Calculated properties

Formula; Space group; Functional; Result
Gd4TiO4Se4; C2/m, monoclinic; r2SCAN meta-GGA; "average Bader volume of Gd 15.7 Å^3; average Bader volume of Ti 8.7 Å^3; average Bader volume of O 12.2 Å^3; average Bader volume of Se 34.0 Å^3"
Ga2Si2O7; P2_1/c, monoclinic; r2SCAN meta-GGA; "average Bader volume of Ga 7.9 Å^3; average Bader volume of Si 2.7 Å^3; average Bader volume of O 14.2 Å^3"
KAgTiSe3; P2_1/m, monoclinic; r2SCAN+rVV10; "average Bader volume of K 20.8 Å^3; average Bader volume of Ag 19.0 Å^3; average Bader volume of Ti 9.9 Å^3; average Bader volume of Se 31.0 Å^3"
Ca3AgSi3; C2/m, monoclinic; r2SCAN meta-GGA; "average Bader volume of Ca 14.6 Å^3; average Bader volume of Ag 24.4 Å^3; average Bader volume of Si 29.9 Å^3"
Y2FeGe2; C2/m, monoclinic; r2SCAN meta-GGA; "average Bader volume of Y 16.7 Å^3; average Bader volume of Fe 16.8 Å^3; average Bader volume of Ge 25.9 Å^3"
CsYbCl3; Pm-3m, cubic; r2SCAN+rVV10; "average Bader volume of Cs 39.1 Å^3; average Bader volume of Yb 15.6 Å^3; average Bader volume of Cl 33.1 Å^3"
SrRuGa4; Pmma; r2SCAN meta-GGA; "average Bader volume of Sr 19.0 Å^3; average Bader volume of Ru 20.6 Å^3; average Bader volume of Ga 19.6 Å^3"
V5Al8; Fmm2; r2SCAN meta-GGA; "average Bader volume of V 14.0 Å^3; average Bader volume of Al 15.8 Å^3"
tristrontium tungstate; P2_1/c, monoclinic; r2SCAN meta-GGA; "average Bader volume of Sr 16.6 Å^3; average Bader volume of W 8.6 Å^3; average Bader volume of O 14.9 Å^3"
Ba2PdPt3; R-3m, rhombohedral; r2SCAN meta-GGA; "average Bader volume of Ba 21.9 Å^3; average Bader volume of Pd 19.0 Å^3; average Bader volume of Pt 21.6 Å^3"
LaAg2F6; C2/m, monoclinic; r2SCAN meta-GGA; "average Bader volume of Ag 16.0 Å^3; average Bader volume of La 18.0 Å^3; average Bader volume of F 13.5 Å^3"
C10H13NO4; P-1, triclinic; r2SCAN+rVV10; "average Bader volume of C 7.7 Å^3; average Bader volume of H 6.0 Å^3; average Bader volume of O 16.0 Å^3; average Bader volume of N 12.6 Å^3"
CoPt2Zn; P4/mmm; r2SCAN meta-GGA; "average Bader volume of Co 10.0 Å^3; average Bader volume of Pt 17.5 Å^3; average Bader volume of Zn 10.1 Å^3"
SrAgBiF6; P4_2nm, tetragonal; r2SCAN meta-GGA; "average Bader volume of Ag 21.7 Å^3; average Bader volume of Sr 17.8 Å^3; average Bader volume of Bi 18.2 Å^3; average Bader volume of F 18.0 Å^3"
TiPTe; Immm, orthorhombic; r2SCAN meta-GGA; "average Bader volume of Ti 10.2 Å^3; average Bader volume of P 21.5 Å^3; average Bader volume of Te 29.1 Å^3"
LaPdCuAl; R3m, rhombohedral; r2SCAN meta-GGA; "average Bader volume of La 23.6 Å^3; average Bader volume of Pd 26.4 Å^3; average Bader volume of Cu 19.9 Å^3; average Bader volume of Al 12.4 Å^3"
C18H26N2O20Yb2; P-1, triclinic; r2SCAN+rVV10; "average Bader volume of N 15.0 Å^3; average Bader volume of H 3.4 Å^3; average Bader volume of Yb 11.8 Å^3; average Bader volume of C 8.1 Å^3; average Bader volume of O 16.8 Å^3"
Ti6NbMo2; P-3m1, trigonal; r2SCAN meta-GGA; "average Bader volume of Ti 13.0 Å^3; average Bader volume of Nb 26.9 Å^3; average Bader volume of Mo 22.8 Å^3"
C5H4CdN2O5; P2_1/c, monoclinic; r2SCAN+rVV10; "average Bader volume of Cd 15.2 Å^3; average Bader volume of C 6.7 Å^3; average Bader volume of O 15.1 Å^3; average Bader volume of N 12.5 Å^3; average Bader volume of H 2.4 Å^3"
NiRuSb6; C2/m, monoclinic; r2SCAN meta-GGA; "average Bader volume of Ni 14.5 Å^3; average Bader volume of Ru 19.4 Å^3; average Bader volume of Sb 26.9 Å^3"
Eu2Pt3Si5; Ibam; r2SCAN meta-GGA; "average Bader volume of Eu 17.6 Å^3; average Bader volume of Pt 23.4 Å^3; average Bader volume of Si 14.1 Å^3"
Pt2Ga2Al; P-3m1, trigonal; r2SCAN meta-GGA; "average Bader volume of Pt 24.1 Å^3; average Bader volume of Ga 13.3 Å^3; average Bader volume of Al 5.9 Å^3"
YCuZn; P-62m, hexagonal; r2SCAN meta-GGA; "average Bader volume of Y 16.0 Å^3; average Bader volume of Cu 20.4 Å^3; average Bader volume of Zn 19.2 Å^3"
Ag2AlTeSe4; P1, triclinic; r2SCAN+rVV10; "average Bader volume of Ag 21.4 Å^3; average Bader volume of Al 6.3 Å^3; average Bader volume of Te 28.8 Å^3; average Bader volume of Se 31.9 Å^3"